Simulation summary

At the r²SCAN-D4/SMD//B3LYP-D4 level, the aqueous cleavage of the Si-C bond of Si(OH)3-CH=CH2 (a cluster model of a low-k film, as made or after a plasma) by water (3 further explicit waters, in pure water, direct path with no adduct) (remark: this method missed its lab check) shows a ΔG of the reactant complex vs. separated reactants (25 °C) of 8.8 kJ mol⁻¹, a Gibbs energy of the transition state relative to the separated reactants (Si-O forms, Si-C breaks and 4 H transfers, 25 °C) of 141.1 kJ/mol and a product-complex free energy at 25 °C, referenced to the free reactants of -82.3 kJ mol⁻¹.
According to RPBE on rescaled PBEsol geometries, a (110) slab of tantalum in #229 (unreconstructed) (remark: not checked against measurements) has a surface formation energy of 2.22 J m⁻². In experiments on Ta (Im-3m), the mean surface energy is 2.5 J/m² (solid-vapor, at the melting point).
At the rev-vdW-DF2//r²SCAN+rVV10 level, the reaction Sc (adatom) + In (top layer) → Sc (top layer) + In (adatom) (an adatom's exchange into the top layer) on InN(11-20) surface without adsorbates (1.40 nm² cell) (remark: not checked against measurements) shows an activation energy from an intermediate of 0.01 eV, a reverse barrier height Eb,rev of 3.38 eV and an overall energy barrier (largest rise from any state to a later one) of 0.03 eV.
According to CCSD(T)//ωB97X-D3(BJ), the gas-phase dissociation SnF(NH2)2 → Sn(NH2)2 + F (remark: not checked against measurements) has a bond cleavage energy at 0 K of 3.12 eV.
At the ωB97M-V//ωB97X-D3(BJ) level, the gas-phase dissociative electron attachment e⁻ + Te(iPr)2 → Te(iPr) + iPr⁻ (remark: not checked against measurements; a structure keeps a stray imaginary mode) shows a thermochemical threshold at 0 K of 2.31 eV.
According to ωB97M-V//r²SCAN+rVV10, the reaction Ti* + 2 Ga(CH3)3(g) → [2 Ga in Ti's place, with 2 CH3 adsorbed]* + Ti(CH3)4(g) at a top Ti atom (originally bonded to 5 O) on bare rutile TiO2(110) (1.15 nm² cell) (remark: not checked against measurements; a state may be metastable; sensitive to the slab's thickness; the new atom lies far from the old one's site) has a ΔE of the conversion reaction of 1.63 eV.
According to HSE06+D3(BJ)//r²SCAN+rVV10, Mo_4 on Si(111):CH3, one CH3 per outermost Si atom (unreacted with the surface) (remark: the same calculation in r2SCAN+rVV10 missed its lab check; may include a change of the surface itself; rests on an intact structure that is metastable against reacting with the surface) has an energy of the heaped or upright form less the flat-lying form of -0.21 eV.
At the r2SCAN level, polar orthorhombic Hf0.5Zr0.5O2 (space group 29) with cation-site Pb at 6.25% and compensating O vacancies on 3.12% of the O sublattice (stress-free, one quasi-random Hf15Zr15Pb2O62 cell, single domain, axis 1 the long one and 3 along the polarization as counted from fluorite) (remark: not checked against measurements) shows a stiffness matrix element C44 of 85 GPa, a stiffness matrix element C55 of 78 GPa and a stiffness matrix element C66 of 104 GPa.
According to r²SCAN+rVV10, the reaction RuO4 → RuO4* (between the inhibitors) at a full inhibitor layer of butanethiol (bound by BuSH → C4H9S* + ½ H2; 5.7 per nm²) on pristine Ru(0001) (1.57 nm² cell) (remark: not checked against measurements; the inhibitors move aside, over an unknown barrier) has a final-state energy with products adsorbed, relative to reactants at infinite separation of -3.06 eV.
According to r²SCAN ΔSCF, a Zn atom (with a share of the trapped electrons; neighbours O at 1.98, 2.05 and 2.07 Å; nearest metal In at 2.57 Å; 2.03 Å from the defect) at an O vacancy (charge 0; the missing O was bonded to 3 In and 1 Zn; nearest metals In at 1.7 Å, Zn at 2.0 Å, In at 2.5 Å, In at 2.9 Å and In at 2.9 Å) in amorphous InGaZnO4 of low density (5.53 g/cm³) (remark: not checked against measurements; a learned potential made the glass) has a ΔEB(Zn 2p) with respect to the pristine-film Zn average of 0.07 eV.
At the HSE06 on r²SCAN geometries level, an In atom (bonded to 5 O; 3.92 Å from the defect) at interstitial H (charge -1; as H on metal; nearest metals In at 2.0 Å, In at 2.1 Å, In at 2.3 Å, Zn at 2.8 Å and Ga at 3.4 Å) in amorphous In-Ga-Zn oxide (In:Ga:Zn = 5:1:3) (remark: such values missed their lab check, which had only other elements; a learned potential made the glass; usually not the lowest form at this charge) shows a ¹¹⁵In quadrupolar coupling constant C_Q of -222 MHz.
According to detailed balance with unit sticking on rev-vdW-DF2, WCl6 on Si-terminated tetragonal WSi2(112) (remark: this method missed its lab check on binding energies; some starts fell apart, so it may be short-lived) has a lg(k_des/s⁻¹) at T = 200 °C of -7.6, a lg(k_des/s⁻¹) at T = 300 °C of -3.6 and a lg(k_des/s⁻¹) at T = 400 °C of -0.8.
According to harmonic transition-state theory on r²SCAN+rVV10//rev-vdW-DF2, HCOOH(a) → HCO(a) + OH(a) on chlorine-precovered rhodium (111) at 6.0 Cl nm⁻² (1.01 nm² cell) (remark: the same calculation in rev-vdW-DF2 missed its lab check on clean surfaces' barriers; the barrier may be too high, as the path starts above the reactants' lowest state; the slab's lower magnetic state isn't used) has a log10 k_fwd (s⁻¹) at 200 °C of 0.1, a log10 k_fwd (s⁻¹) at 300 °C of 2.2, a log10 k_fwd (s⁻¹) at 400 °C of 3.7, a log₁₀(k_−1/s⁻¹), reverse step, per site with θ = 1 for each reacting adsorbate, T = 300 °C of 7.1 and a log10 of the reactive uptake coefficient at 300 °C, excluding site blocking by the layer of -6.9.
At the RPBE//rev-vdW-DF2 level, further C atom added to Mo(110) with an existing C coverage of 8.9 atoms nm⁻² (1.12 nm² cell) (remark: the same calculation in rev-vdW-DF2 missed its lab check on clean surfaces; the surface itself rearranges; the layer rearranges into a higher form than its reference, and a lower one may exist; the layer has a lower arrangement that the search missed; may include a further rebuilding of the surface) shows a formation energy relative to CH4(g) and H2(g) of 1.29 eV and a shift in adsorption energy vs. the clean surface (positive if weaker) of 0.01 eV.
At the PBEsol + harmonic transition-state theory on rescaled r²SCAN geometries and vibrations level, interstitial Cl diffusion in copper dialuminide in #140 (in the slowest direction, within the (001) plane) (remark: not checked against measurements; most of the impurity would be trapped at vacancies, so a measured diffusivity would be lower) shows a common logarithm of the diffusion constant in m² s⁻¹ at 100 °C of -27.9, a common logarithm of the diffusion constant in m² s⁻¹ at 400 °C of -18.1, a common logarithm of the diffusion constant in m² s⁻¹ at 800 °C of -13.6, an Arrhenius activation energy Ea of diffusion at 400 °C of 1.62 eV and a log10 of the diffusion pre-exponential factor D0 (m²/s) at 400 °C of -6.0.
According to collision-limit rate theory on r²SCAN-D4//ωB97X-D3(BJ), the gas-phase ligand-exchange reaction MoO2F2 + Al(CH3)2Cl → MoO2ClF + Al(CH3)2F (remark: not checked against measurements; no saddle was found, and the real rate may be far lower) has a log10 of an upper limit on the rate constant (cm³ molecule⁻¹ s⁻¹) at 100 °C in the high-pressure limit of -9.5, a log10 of an upper limit on the rate constant (cm³ molecule⁻¹ s⁻¹) at 200 °C in the high-pressure limit of -9.5, a log10 of an upper limit on the rate constant (cm³ molecule⁻¹ s⁻¹) at 300 °C in the high-pressure limit of -9.5 and a log10 of an upper limit on the rate constant (cm³ molecule⁻¹ s⁻¹) at 400 °C in the high-pressure limit of -9.4.
According to HSE06, an interstitial N atom (N_i) in zinc-blende cadmium sulfide (remark: a lower state may be missing; this method missed its lab check on levels) has a zero-phonon line energy E_ZPL for capture of a hole by the defect with charge 0 of 1.42 eV, a Franck-Condon shift dFC for capture of a hole by a center of charge 0 of 0.70 eV, a mean phonon energy ħω for hole capture at q = 0 of 60 meV, a classical NMP hole-capture barrier (initial charge state 0) of 0.18 eV, a PL peak position for radiative hole capture by the 0 charge state of 0.72 eV and an emission bandwidth at 300 K for hole capture by a center of charge 0 of 0.53 eV.
According to B3LYP-D4/C-PCM, the cleavage of the Ge–Si bond by aqueous OH⁻ in the GeH(SiH3)(OH)-SiH3 cluster model of SiGe (3 further explicit waters, etchant at 1 mol/L, associative path) (remark: this method missed its lab check; ωB97M-V's barriers for Ge and SiGe are far above those from measured etch rates) has a free-energy increase ΔG at 25 °C between the two states identified by ωB97M-V as setting the barrier of 90.9 kJ mol⁻¹.
At the r²SCAN+rVV10//rev-vdW-DF2 level, the reaction SiH2Cl* → SiH2* + Cl* on Si-terminated ZrSi2(021) (axes c < a < b) (remark: the same calculation in rev-vdW-DF2 missed its lab check; the barrier may be too low, as DFT didn't follow the whole path) shows an intrinsic activation energy of the surface step, from the adsorbed reactant of 0.34 eV.
According to r²SCAN+rVV10//rev-vdW-DF2, the surface reaction CNH2(ads) → NH2(ads) + C(ads) on Si-terminated C49-TiSi2(021) (indexed with a < c < b) (remark: the same calculation in rev-vdW-DF2 missed its lab check) has an intrinsic activation energy of the surface step, from the adsorbed reactant of 0.52 eV.
At the RPBE//rev-vdW-DF2 level, the reaction MoCl5* + SiI3* → MoCl4* + SiClI3* on Si-terminated Mo3Si(110) shows an activation energy relative to the separately adsorbed reactants of 1.05 eV.
At the B3LYP-D4/C-PCM level, the second transition state in the aqueous cleavage of the Si-O bond of Si(OH)2F-OH by HF (3 further explicit waters, etchant at 1 mol/L, associative path; at this point: H transfer) shows an internuclear distance of the scissile Si–O bond to the leaving group of 1.711 angstrom and an absolute value of the imaginary frequency of 341 cm⁻¹.
According to LC-ωPBE-D3(BJ)/SMD//B3LYP-D4, the aqueous cleavage of the Si-C bond of SiF3-CH3 (a cluster model of a low-k organosilicate) by F⁻ (4 further explicit waters, etchant at 1 mol/L, associative path) (remark: this method missed its lab check; no saddle was found, so a constrained structure stands in for it; in ωB97M-V/SMD it lies below a neighboring minimum, so is no barrier from that side) has a G_rel of the 1st TS (forming Si–F bond, 25 °C, zero at separated reactants) of 31.0 kJ mol⁻¹.
At the r²SCAN+rVV10 with spin–orbit coupling level, a vacancy of Bi in free-standing monolayer BiOCl (remark: a carrier spreads over the cell; such values missed their lab check) shows a transition level ε(−1/−2) measured from the VBM of 0.90 eV, a transition level ε(−1/−2) measured down from the CBM of 1.94 eV and an ε(-1/-2) − E_vac of -6.83 eV.